| formula | space group | theory | remark | ΔH_f [eV/atom] |
|---|---|---|---|---|
| InSc3N4 | P-6m2 | SevenNet-l3i5 (machine-learned potential) | - | -1.3 |
| PtCoSi2 | P21 | PBE | - | -0.4 |
| Fe2LaP2 | I4/mmm | RPBE | doubtful: it includes the strain energy of another functional's geometry | -0.9 |
| HgMgTe3Zn | C2221 | LDA | doubtful: it includes the strain energy of another functional's geometry | -0.4 |